First-principles data

PBEsol run on Sr₂RuCuO₆ (I4/m), (100) facet, 10.5 Å film finished: mean density of states in a window of roughly ±0.2 eV centred on E_F = 0.515 states/eV per atom, DOS spin polarization near E_F = 45.26 %